First-principles data

## PtI adspecies on the Si-terminated (011) surface of PtSi (cell axes b < a < c)
rev-vdW-DF2 results
shortest interfacial Pt–Si bond, adsorbate Pt to surface Si: 2.30 angstrom
shortest Pt(adsorbate)–Pt(surface) bond length: 2.85 angstrom
r(Pt–I) within the adsorbate: 2.53 angstrom

## SnS-type GeS monolayer, at -1% biaxial strain, in a form with the polar displacement turned along the zigzag axis, on the polar form's lattice
DFT (r2SCAN) results
remark: not checked against measurements
energy relative to the polar phase: 938.36 meV per 4-atom cell

## second transition state in the aqueous cleavage of the Si-O bond of Si(OH)-O at a corner of the cage Si4O6, whose other corners bear H (a cluster model of SiO2) by HF with H3O⁺, 3 further explicit waters, etchant at 1 mol/L, its parts already together, associative path; at this point: Si-O breaks and H transfer
ωB97M-V/SMD//B3LYP-D4 results
Wiberg bond order (WBO) of the silicon–oxygen bond to the leaving group: 0.32
charge of the central Si in Knizia's intrinsic atomic orbital scheme: 1.93 e
IAO charge on the leaving O: -0.96 e

## bare Ru(0001), ordered monolayer of the thiol C2H6S (R-SH → RS* + ½ H2, R = ethyl), 3.97 molecules per nm², 1 per cell
rev-vdW-DF2 results
remark: this kind of calculation missed its lab check
z_max(molecules) − z_max(uncoated surface), excluding H atoms: 3.7 angstrom